First-principles data

DFT (r2SCAN) gives the Ge–Li complex (Ge_{Si}–Li_{i}) in Si (in the q = +1 charge state) (remark: such values missed their lab check; one k-point can split like atoms by about 0.3 eV; the frozen core may make Si's shifts 10 to 20% too large) an initial-state Si 2p binding-energy shift from the perfect crystal (mean over 3 atoms 2.3 Å from the defect's centre) of 0.49 eV, an initial-state Si 2p binding-energy shift from the perfect crystal (mean over 3 atoms 3.1 Å from the defect's centre) of 0.50 eV, an initial-state Si 2p binding-energy shift from the perfect crystal (mean over 4 atoms 3.6 Å from the defect's centre) of 0.44 eV, an initial-state Si 2p binding-energy shift from the perfect crystal (one atom 4.0 Å from the defect's centre) of 0.26 eV and an initial-state Si 2p binding-energy shift from the perfect crystal (mean over 3 atoms 4.8 Å from the defect's centre) of 0.22 eV.
DFT (r2SCAN) predicts that the Si–O complex (Si_{N}–O_{i}) in β-Si3N4 (P63/m, no. 176) (q = -1, 3-fold coordinated N site, host N–Si bond lengths 1.73–1.74 Å) (remark: such values missed their lab check; the frozen core may make Si's shifts 10 to 20% too large) has an initial-state Si 2p binding-energy shift from the perfect crystal (one atom 0.8 Å from the defect's centre) of -3.73 eV, an initial-state Si 2p binding-energy shift from the perfect crystal (one atom 2.2 Å from the defect's centre) of -0.41 eV, an initial-state Si 2p binding-energy shift from the perfect crystal (mean over 2 atoms 2.4 Å from the defect's centre) of -1.62 eV, an initial-state Si 2p binding-energy shift from the perfect crystal (one atom 2.6 Å from the defect's centre) of -1.01 eV and an initial-state Si 2p binding-energy shift from the perfect crystal (mean over 2 atoms 3.8 Å from the defect's centre) of -0.45 eV.
DFT (r2SCAN) predicts that a Si interstitial (Si_{i}) in alpha-quartz SiO2 (in the q = +4 charge state) (remark: such values missed their lab check; an unsure alignment; the frozen core may make Si's shifts 10 to 20% too large) has an initial-state Si 2p binding-energy shift from the perfect crystal (mean over 2 atoms 2.3 Å from the defect's centre) of 4.75 eV, an initial-state Si 2p binding-energy shift from the perfect crystal (one atom 3.2 Å from the defect's centre) of 2.78 eV, an initial-state Si 2p binding-energy shift from the perfect crystal (one atom 3.3 Å from the defect's centre) of 2.76 eV, an initial-state Si 2p binding-energy shift from the perfect crystal (one atom 4.4 Å from the defect's centre) of 3.45 eV, an initial-state Si 2p binding-energy shift from the perfect crystal (one atom 4.9 Å from the defect's centre, the lower in value of 2 sorts there) of 4.37 eV and an initial-state Si 2p binding-energy shift from the perfect crystal (one atom 4.9 Å from the defect's centre, the higher in value of 2 sorts there) of 4.52 eV.
DFT (r2SCAN) gives the B–B complex (B_{Si}–B_{Si}) in 4H-SiC (4H, q = 0, Si site (4 × C at 1.89–1.90 Å)) (remark: such values missed their lab check) an initial-state Si 2p binding-energy shift from the perfect crystal (one atom 3.2 Å from the defect's centre) of -0.06 eV, an initial-state Si 2p binding-energy shift from the perfect crystal (one atom 3.4 Å from the defect's centre) of -0.16 eV, an initial-state C 1s binding-energy shift from the perfect crystal (one atom 3.5 Å from the defect's centre) of 0.79 eV, an initial-state Si 2p binding-energy shift from the perfect crystal (one atom 3.8 Å from the defect's centre) of 0.09 eV, an initial-state Si 2p binding-energy shift from the perfect crystal (one atom 3.9 Å from the defect's centre) of -0.02 eV and an initial-state C 1s binding-energy shift from the perfect crystal (one atom 3.9 Å from the defect's centre) of 0.17 eV.